DFT results

Formula; Space group; Method; Mean nearest-neighbor distance d_NN(P) [Å]
Al2B2P3N; Imm2; PBE+D3(BJ); 2.022